{"formula": "Y₂NiAl₈", "sg": "P4/mmm", "xc": "r2SCAN meta-GGA", "density of states within about 0.4 eV of the Fermi level [states/eV per atom]": 0.289}
{"formula": "Sr₂MgAu₄Si₃", "sg": "P4̄m2", "case": "Ga_Si (4-fold site), 1 out of 12", "xc": "r2SCAN meta-GGA", "density of states within about 0.4 eV of the Fermi level [states/eV per atom]": 0.380}
{"formula": "W₃SnS₇Se", "sg": "P3m1", "case": "neutral V_S (site 3 of 7), 36-atom supercell", "xc": "rev-vdW-DF2", "remark": "doubtful: the cells may differ in a second way, such as a distortion that only some of them made, so their differences needn't come from the stated change", "density of states within about 0.4 eV of the Fermi level [states/eV per atom]": 0.044}
{"formula": "AuInSn", "sg": "Cm", "case": "Pb_In (site 2 of 4), 1 out of 12", "xc": "HSE06 hybrid DFT", "density of states within about 0.4 eV of the Fermi level [states/eV per atom]": 0.324}
{"formula": "La₆SnP₂Se₃", "sg": "P1̄", "case": "Cl_Se (site 1 of 2), 1 out of 9", "xc": "DFT (PBEsol)", "density of states within about 0.4 eV of the Fermi level [states/eV per atom]": 0.411}
{"formula": "ordered Hf₀.₅Ti₀.₅Ir₂Zn", "sg": "P4/mmm", "case": "neutral Ti_Ir, 32-atom supercell", "xc": "vdW-DF-cx", "density of states within about 0.4 eV of the Fermi level [states/eV per atom]": 0.364}
{"formula": "Mg₂Zr₃Pd₃", "sg": "P6₃/mcm", "case": "neutral Zr_Mg, 32-atom supercell", "xc": "SG4", "density of states within about 0.4 eV of the Fermi level [states/eV per atom]": 0.879}
{"formula": "Y₃Pt₄Ge₄", "sg": "C2/m", "case": "neutral Yᵢ, 33-atom supercell", "xc": "vdW-DF2", "density of states within about 0.4 eV of the Fermi level [states/eV per atom]": 0.396}
{"formula": "Y₄AlCl₅", "sg": "P1̄", "case": "neutral Alᵢ, 30-atom supercell", "xc": "r2SCAN+SOC", "density of states within about 0.4 eV of the Fermi level [states/eV per atom]": 0.392}
{"formula": "ordered SrZn₂Ge₀.₅Si₁.₅", "sg": "P4̄m2", "xc": "SCAN+rVV10", "density of states within about 0.4 eV of the Fermi level [states/eV per atom]": 0.193}
{"formula": "Mo₂Rh₃Co₃", "sg": "P6̄m2", "case": "Au_Co, 1 out of 9", "xc": "HSE06 hybrid DFT", "density of states within about 0.4 eV of the Fermi level [states/eV per atom]": 0.436, "spin polarisation near the Fermi level [%]": 3.74, "net spin moment of the cell [μB]": 14.84, "largest spin moment on one atom [μB]": 2.168}
{"formula": "antiperovskite Sc₃InN", "sg": "Pm3̄m", "case": "Zn_In, 1 out of 7", "xc": "HISS", "density of states within about 0.4 eV of the Fermi level [states/eV per atom]": 0.374}
{"formula": "Ti₂Si₂MoC₅", "sg": "R3m", "xc": "HSE06 hybrid DFT", "density of states within about 0.4 eV of the Fermi level [states/eV per atom]": 0.243}
{"formula": "In₆AsSb₅", "sg": "P1̄", "case": "S_Sb (site 3 of 3), 1 out of 10", "xc": "HSE06 hybrid DFT", "density of states within about 0.4 eV of the Fermi level [states/eV per atom]": 0.425}
{"formula": "Pt₃TeSSe₄", "sg": "P3m1", "case": "Bi_Se (site 4 of 4), 1 out of 16", "xc": "rVV10", "density of states within about 0.4 eV of the Fermi level [states/eV per atom]": 0.331}
{"formula": "Ti₄NiC₂", "sg": "Cmcm", "case": "Fe_Ni, 1 out of 6", "xc": "HSE06 hybrid DFT", "density of states within about 0.4 eV of the Fermi level [states/eV per atom]": 0.359}